crystal	symmetry	system	functional	strain energy Es [meV atom⁻¹]	mean biaxial stress (tension positive) [GPa]
Zn5S4Te	I-4m2	(001)-plane biaxial strain: +1.5%, cell clamped out of plane	Stillinger-Weber (force field)	6.483	3.063
Ba2SnPbO6	Fm-3m	-1.6% biaxial strain in the (110) plane	CHGNet 0.3.0 (machine-learned potential)	4.620	-3.050